A Hg atom occupying a Hf lattice site (HgHf) in m-HfO$_2$ (spin magnetic moments of 0 and 1 μB in charge states 0 and -1, respectively) was studied in DD-r2SCAN (remark: a lower electronic state was found; one vibration describes it poorly; such values missed their lab check), where its Huang–Rhys factor for lattice relaxation after the charge-state change -1 → 0, evaluated in charge state 0 equals 21, its 1D effective phonon energy ħΩ, charge 0, 0/-1 CCD equals 76 meV, its Huang–Rhys factor for lattice relaxation after the charge-state change 0 → -1, evaluated in charge state -1 equals 150 and its 1D effective phonon energy ħΩ, charge -1, 0/-1 CCD equals 27 meV.
Within HSE06, a Ge atom occupying a Si lattice site (GeSi) in low quartz (SiO$_2$) (spin magnetic moments of 0 and 1 μB in charge states 0 and -1, respectively) (remark: the same atoms are lower as another defect; one vibration describes it poorly; such values missed their lab check) is found to have a Huang–Rhys factor for lattice relaxation after the charge-state change -1 → 0, evaluated in charge state 0 of 89, a 1D effective phonon energy ħΩ, charge 0, 0/-1 CCD of 28 meV, a 1D effective phonon energy ħΩ, charge -1, 0/-1 CCD of 32 meV and a full width at half maximum of the emission band at 0 K for hole capture at charge -1 of 0.73 eV.